Calculated properties

SiS (silicon monosulfide), isolated sheet; r2SCAN meta-GGA; lattice constant a: 3.316 Å; lattice constant b: 3.957 Å; thickness t measured between outermost atomic centres: 4.059 Å
CoRu$_{5}$Ta$_{2}$ (P4/mmm, No. 123), neutral Co-site vacancy, 32-atom cell, from the pure elements; DFT (PBEsol); defect formation energy: 2.63 eV
Rb2RuI6 (Fm-3m), (111) surface, 6.4 Å film; r²SCAN+rVV10; maximum site-projected spin moment: 1.527 μ_B
Fe$_{2}$Cs$_{6}$O$_{5}$ (Cm, No. 8), Cr substituting for Fe (site 1 of 2), 1 in 4; rev-vdW-DF2+U; total spin moment m$_{s}$ of the cell: 2 μ_B; maximum site-projected spin moment: 3.582 μ_B
InSbS (C2/m, No. 12); DFT-LDA; E$_{f}$: -0.37 eV per atom
nickel orthosilicate spinel, Au substituting for Ni, 1 in 16; B3PW91 (remark: doubtful: the moment doesn't fit the electron count, so bands are partly filled on this k-mesh); calculated largest energy gap near the Fermi level: 2.478 eV; calculated energy gap between occupied and unoccupied states: 0.000 eV; total spin moment m$_{s}$ of the cell: 29.75 μ_B; maximum site-projected spin moment: 1.693 μ_B
Cr$_{5}$W$_{4}$ (I4/mmm, No. 139), neutral W-site vacancy, 27-atom cell; DFT (PBEsol); electronic DOS in a window of about ±0.4 eV centered on the Fermi energy: 0.783 states/eV per atom
Pd$_{5}$Pt (C2/m, No. 12), (010) face, 8.2 Å film; HSE06 hybrid DFT (remark: doubtful: it includes the strain energy of another functional's geometry); surface energy γ: 1.58 J m⁻²
KGeO$_{6}$I (P312, No. 149); DFT (PBEsol); E$_{f}$: -1.18 eV per atom
Sn$_{3}$Fe$_{4}$Ge (P4/mmm, No. 123); r2SCAN meta-GGA; electronic DOS in a window of about ±0.4 eV centered on the Fermi energy: 0.660 states/eV per atom
Si7C3Ge4 (P1), Sn substituting for Si (site 6 of 7), 1 in 14; mBEEF (remark: doubtful: it includes the strain energy of another functional's geometry); substitutional energy: 0.57 eV
Al$_{3}$CoRhIr (P4mm, No. 99); r²SCAN+rVV10; magnetic moment: 0.07 μB/atom